Simulation summary

- hydroxylated α-cristobalite SiO₂(101) (4.9 single silanols/nm²), reaction O-[C3H9Si]* + MoCl5 → O-MoCl4* + [C3H9Si]Cl at a full inhibitor layer of (dimethylamino)trimethylsilane (bound by SiMe3(NMe2) + H* → SiC3H9* + C2H7N; 2.5 per nm²), cell footprint 1.63 nm², gas pressure set to 10 Pa: transition-state theory on HSE06-D3(BJ)//r2SCAN+rVV10 (remark: not checked against measurements; a higher saddle may lie on the way; with estimated vibrations) base-10 logarithm of the unimolecular rate constant from the adsorbed state in s⁻¹ at 400 °C -12.6
- a-HfO₂ (6.7 OH/nm²), reaction O-H* + Hf(NMe2)4 → O-Hf(NMe2)3* + HNMe2 (Hf(NMe2)4 = tetrakis(dimethylamido)hafnium) at a full inhibitor layer of imidazole (bound by imidazole + OH* → C3H3N2* + H2O; 3.3 per nm²), less one molecule per cell,, cell footprint 1.19 nm², gas pressure set to 10 Pa: transition-state theory on rev-vdW-DF2//r2SCAN+rVV10 (remark: not checked against measurements; from a constrained structure, not a true saddle; one patch of a glass that a learned potential made; with estimated vibrations) base-10 logarithm of the unimolecular rate constant from the adsorbed state in s⁻¹ at 250 °C 8.4
- clean Cu(111), reaction Ru(tmm)(CO)3 → Ru(tmm)(CO)2* + CO* (Ru(tmm)(CO)3 = tricarbonyl(trimethylenemethane)ruthenium) at a full inhibitor layer of butanethiol (bound by BuSH → C4H9S* + ½ H2; 6.1 per nm²), cell footprint 1.48 nm², gas pressure set to 10 Pa: transition-state theory on optB88-vdW//r2SCAN+rVV10 (remark: not checked against measurements; a structure isn't fully relaxed; a surface atom is drawn up, over an unknown barrier; from a constrained structure, not a true saddle; the inhibitors move aside, over an unknown barrier; with estimated vibrations) base-10 logarithm of the unimolecular rate constant from the adsorbed state in s⁻¹ at 250 °C -24.0, log10 of the probability of reaction per gas-surface collision at 250 °C -38.4
- bare W(110), reaction HfCp(NMe2)3 → C11H22HfN3* + H* (by C-H scission; HfCp(NMe2)3 = (cyclopentadienyl)tris(dimethylamido)hafnium) at a full inhibitor layer of hexanethiol (bound by HexSH → C6H13S* + ½ H2; 6.1 per nm²), 1.48 nm² cell, gas at 10 Pa: transition-state theory on optB88-vdW//r2SCAN+rVV10 (remark: not checked against measurements; from a constrained structure, not a true saddle; other bonds change too; the inhibitors move aside, over an unknown barrier; with estimated vibrations) base-10 logarithm of the unimolecular rate constant from the adsorbed state in s⁻¹ at 250 °C -112.0
- bare Ru(0001), reaction Ru(tmm)(CO)3 → C7H5O3Ru* + H* (by C-H scission; Ru(tmm)(CO)3 = tricarbonyl(trimethylenemethane)ruthenium) at a full inhibitor layer of imidazole (bound by imidazole → C3H3N2* + ½ H2; 4.4 per nm²), 1.57 nm² cell, gas at 10 Pa: transition-state theory on optB88-vdW//r2SCAN+rVV10 (remark: not checked against measurements; from a constrained structure, not a true saddle; the inhibitors move aside, over an unknown barrier; the top may be a constrained point on the way into the layer; with estimated vibrations) base-10 logarithm of the unimolecular rate constant from the adsorbed state in s⁻¹ at 250 °C 1.4, log10(k_rev/s⁻¹) at 250 °C 5.7, log10 of the probability of reaction per gas-surface collision at 250 °C -9.7
- bare TiN(100), reaction [C3H5O]* + Ru(tmm)(CO)3 → [C3H5O]Ru(tmm)(CO)2* + CO (Ru(tmm)(CO)3 = tricarbonyl(trimethylenemethane)ruthenium) at a full inhibitor layer of acetone (bound by acetone → C3H5O* + ½ H2; 3.4 per nm²), 1.78 nm² cell, gas at 10 Pa: transition-state theory on optB88-vdW//r2SCAN+rVV10 (remark: not checked against measurements; a higher saddle may lie on the way; from a constrained structure, not a true saddle; its electronic state is in doubt; the constraint may raise the top; the true top may be higher; with estimated vibrations) base-10 logarithm of the unimolecular rate constant from the adsorbed state in s⁻¹ at 250 °C -14.3